Q: What does r²SCAN give for Ba3Pt7B2 (space group R-3m)?
A: The N(E_F) is 0.21 per eV per atom.

Task: estimate the r²SCAN result for IrV₂Ta (space group P4₂/mmc, #131).
Answer: N(E_F) 0.51 per eV per atom

Task: estimate the r2SCAN+U result for V₂AlSr₃O₉ (space group P-3m1, #164).
Answer: N(E_F) 0.20 per eV per atom

Q: What does r²SCAN give for SrCu5As3 (space group Cmcm)?
A: The N(E_F) is 0.34 per eV per atom.

Q: What does r²SCAN give for Ga₄Pt₅Ca₂ (space group Fmmm, #69)?
A: The N(E_F) is 0.28 per eV per atom.

Task: estimate the r²SCAN result for Ir₃MgY₂Ge₄ (space group P-4m2, #115).
Answer: N(E_F) 0.44 per eV per atom

Task: estimate the r²SCAN result for AuSrGe (space group P-6m2, #187).
Answer: N(E_F) 0.48 per eV per atom

Task: estimate the r²SCAN result for Ga₅AgCo₄ (space group P4/mmm, #123).
Answer: N(E_F) 0.29 per eV per atom

Task: estimate the r²SCAN result for delta-molybdenum mononitride (space group P6₃mc, #186).
Answer: N(E_F) 0.34 per eV per atom

Q: What does r²SCAN give for Au₅Pt₃Ba₁₆ (space group Cm, #8)?
A: The N(E_F) is 0.54 per eV per atom.

Task: estimate the r2SCAN+rVV10 result for BiGaSr₂P (space group P2₁/m, #11).
Answer: N(E_F) 0.41 per eV per atom

Q: What does r²SCAN give for SnCuSm (space group P6₃/mmc, #194)?
A: The N(E_F) is 0.26 per eV per atom.

Q: What does r²SCAN give for Zr5In6 (space group Immm)?
A: The N(E_F) is 0.53 per eV per atom.

Q: What does r²SCAN give for Sn₃IrY₄ (space group Pmm2, #25)?
A: The N(E_F) is 0.66 per eV per atom.

Task: estimate the r²SCAN result for Rh₄HfSi₂ (space group Pnma, #62).
Answer: N(E_F) 0.43 per eV per atom

Task: estimate the r²SCAN result for IrMn₃ (space group P6₃/mmc, #194).
Answer: N(E_F) 0.51 per eV per atom

Task: estimate the r²SCAN result for ZnPt₃Y₄ (space group Pmm2, #25).
Answer: N(E_F) 0.57 per eV per atom

Task: estimate the r²SCAN result for In₆Li₂Na (space group Immm, #71).
Answer: N(E_F) 0.25 per eV per atom

Task: estimate the r²SCAN result for Zr₄AlN₃ (space group P6₃/mmc, #194).
Answer: N(E_F) 0.24 per eV per atom

Q: What does r²SCAN give for Au₃NiMg₄ (space group P4/mmm, #123)?
A: The N(E_F) is 0.32 per eV per atom.

Task: estimate the r²SCAN result for WCo2RuP4 (space group P-6m2).
Answer: N(E_F) 0.40 per eV per atom

Q: What does r²SCAN give for BiSn₃Pd₄Ca₂ (space group P-4m2, #115)?
A: The N(E_F) is 0.46 per eV per atom.

Q: What does r2SCAN+rVV10 give for Y₅BTe₄ (space group I4, #79)?
A: The N(E_F) is 0.40 per eV per atom.

Q: What does r²SCAN give for Al₆Cu₆Li (space group Immm, #71)?
A: The N(E_F) is 0.33 per eV per atom.

Task: estimate the r²SCAN result for ZnIr₂La₂ (space group C2/c, #15).
Answer: N(E_F) 0.38 per eV per atom

Task: estimate the r²SCAN result for PdV₆Ge (space group Pm-3, #200).
Answer: N(E_F) 1.15 per eV per atom

Task: estimate the r²SCAN result for Sr2Ni4Ga3Si (space group P-4m2).
Answer: N(E_F) 0.59 per eV per atom

Task: estimate the r²SCAN result for Rh5Al2Si (space group Pbam).
Answer: N(E_F) 0.37 per eV per atom

Q: What does r²SCAN give for Ru₂BaO₈ (space group C2/m, #12)?
A: The N(E_F) is 0.57 per eV per atom.

Task: estimate the r²SCAN result for Zr2CuAu (space group Pmma).
Answer: N(E_F) 0.56 per eV per atom

Q: What does r²SCAN give for Pt₂Mg₄Ca (space group P4₂/mnm, #136)?
A: The N(E_F) is 0.40 per eV per atom.

Q: What does r²SCAN give for GaZn₂Pd₄Ti (space group P4/mmm, #123)?
A: The N(E_F) is 0.46 per eV per atom.